First-principles data

GeSi$_{3}$ (P$\bar{4}$m2, No. 115), Al dopant on a Ge site, an ordered alloy, in the growth that favours it most, with chemical potentials relative to the elements of 0 eV for Al and 0 eV for Ge; r²SCAN with HSE06 band edges + a hydrogenic model with r²SCAN's band mass (remark: not checked against measurements); E$_{form}$ at the VBM (q = 0) 1.17 eV
2H-tungsten disulfide, As in an interstitial position, in the growth that favours it most, with chemical potentials relative to the elements of 0 eV for As; r²SCAN+rVV10 with HSE06 band edges (remark: a lower state may be missing; not checked against measurements); E$_{form}$ at the VBM (q = -3) 9.70 eV; defect formation enthalpy with the Fermi energy at midgap 4.78 eV